First-principles data

Compound & Space group & System & Theory & Remark & Result \\
\hline
ScNi & Pm-3m, No. 221 & (110)-oriented surface, slab thickness = 8.8 Å & r2SCAN & - & electronic DOS in a window of about ±0.2 eV centered on the Fermi energy 0.560 states/eV per atom \\
MnPt2Cu6 & C2/m & (100) surface, 5.3 Å film & r2SCAN & not the ground state & electronic DOS in a window of about ±0.2 eV centered on the Fermi energy 0.308 states/eV per atom; spin polarization near the Fermi level -13.53 %; max. atomic spin moment ms 4.001 μ_B \\
Au5Sn4 & I4/m, No. 87 & (001)-oriented surface, slab thickness = 8.1 Å & r2SCAN & doubtful & electronic DOS in a window of about ±0.2 eV centered on the Fermi energy 0.382 states/eV per atom \\
Ta5Mo & C2/m & (100) surface, 19.6 Å film & LDA & - & electronic DOS in a window of about ±0.2 eV centered on the Fermi energy 1.037 states/eV per atom \\
Sc4TiSb5 & I4/mmm, No. 139 & (110)-oriented surface, slab thickness = 11.5 Å & PBEsol & - & electronic DOS in a window of about ±0.2 eV centered on the Fermi energy 0.385 states/eV per atom \\
Hf2RhAu3 & P4mm, No. 99 & (110)-oriented surface, slab thickness = 9.8 Å & PBEsol & - & electronic DOS in a window of about ±0.2 eV centered on the Fermi energy 0.463 states/eV per atom \\
ZrAlMoN3 & I4mm & (110) surface, 8.6 Å film & r2SCAN & doubtful & electronic DOS in a window of about ±0.2 eV centered on the Fermi energy 0.303 states/eV per atom \\
PtNi2CuAl4 & P4mm, No. 99 & (110)-oriented surface, slab thickness = 4.1 Å & PBEsol & - & electronic DOS in a window of about ±0.2 eV centered on the Fermi energy 0.391 states/eV per atom \\
Ba2CuN2 & I4/mmm, No. 139 & - & PBEsol & - & electronic DOS in a window of about ±0.2 eV centered on the Fermi energy 0.683 states/eV per atom \\
Ti2C & - & (100) film, approximately 10 Å thick, with Ta on the outermost Ti sites & r2SCAN & - & electronic DOS in a window of about ±0.2 eV centered on the Fermi energy 0.665 states/eV per atom \\
ordered IrIn0.2Ga0.8 & P4/mmm, No. 123 & (110)-oriented surface, slab thickness = 6.3 Å & vdW-DF2 & - & electronic DOS in a window of about ±0.2 eV centered on the Fermi energy 0.579 states/eV per atom \\
RuO2 & C2/m, No. 12 & (001)-oriented surface, slab thickness = 10.8 Å & TM & - & electronic DOS in a window of about ±0.2 eV centered on the Fermi energy 0.589 states/eV per atom \\
TiVSnS6 & R3, No. 146 & - & r2SCAN+D3(BJ) & - & electronic DOS in a window of about ±0.2 eV centered on the Fermi energy 0.310 states/eV per atom \\
FeB & Pnma, No. 62 & (001)-oriented surface, slab thickness = 4.0 Å & WC & - & electronic DOS in a window of about ±0.2 eV centered on the Fermi energy 0.412 states/eV per atom; spin polarization near the Fermi level -28.43 %; max. atomic spin moment ms 2.248 μ_B \\
CaLaPd4Ge2 & P-6m2, No. 187 & (11-20)-oriented surface, slab thickness = 6.5 Å & r2SCAN & - & electronic DOS in a window of about ±0.2 eV centered on the Fermi energy 0.430 states/eV per atom \\
Pd2ZnIn2 & - & (100) film, ~10 Å thick, indexed on the ordered crystal's axes, outermost In replaced by Sn & PBEsol & - & electronic DOS in a window of about ±0.2 eV centered on the Fermi energy 0.338 states/eV per atom \\